DFT results

one H2 molecule on free-standing graphene with a 16-atom hole (four rings, fused as in pyrene) whose 10 rim atoms are replaced by O, at the transition state for passing through by r2SCAN+rVV10 (remark: within the noise) → wavenumber of the guest's 2nd highest vibration in the harmonic approximation (sheet immobilised) 94 cm^-1, 3rd highest harmonic wavenumber of the guest with the sheet frozen 55 cm^-1
one F atom on free-standing graphene with a divacancy rebuilt as three pentagons and three heptagons, where it lands by r2SCAN+rVV10 → ω$_{max}$ of the guest (harmonic, fixed sheet) 578 cm^-1, wavenumber of the guest's 2nd highest vibration in the harmonic approximation (sheet immobilised) 266 cm^-1, 3rd highest harmonic wavenumber of the guest with the sheet frozen 234 cm^-1
system of one Ar atom and a single unsupported 1H-WSe$_{2}$ sheet without defects, saddle-point configuration for penetration by r2SCAN+rVV10 (remark: bonds of the sheet break open; new bonds form within the sheet) → ω$_{max}$ of the guest (harmonic, fixed sheet) 389 cm^-1, wavenumber of the guest's 2nd highest vibration in the harmonic approximation (sheet immobilised) 198 cm^-1, real wavenumber along the path with the sheet held still 134 cm-1
atomic chlorine (one atom) on free-standing perfect graphene, in its as-landed position by r2SCAN+rVV10 (remark: within the noise) → ω$_{max}$ of the guest (harmonic, fixed sheet) 80 cm^-1, wavenumber of the guest's 2nd highest vibration in the harmonic approximation (sheet immobilised) 13 cm^-1, 3rd highest harmonic frequency of the guest with the sheet frozen, imaginary given as negative -18 cm^-1
one Se atom on freestanding graphene with a single-ring hole passivated by 6 H atoms, one on each rim atom, saddle-point configuration for penetration by r2SCAN+rVV10 (remark: within the noise) → 3rd highest harmonic wavenumber of the guest with the sheet frozen 71 cm^-1
one S atom on freestanding graphene with a single-ring hole passivated by 6 H atoms, one on each rim atom, in its as-landed position by r2SCAN+rVV10 → ω$_{max}$ of the guest (harmonic, fixed sheet) 402 cm^-1, wavenumber of the guest's 2nd highest vibration in the harmonic approximation (sheet immobilised) 221 cm^-1, 3rd highest harmonic wavenumber of the guest with the sheet frozen 190 cm^-1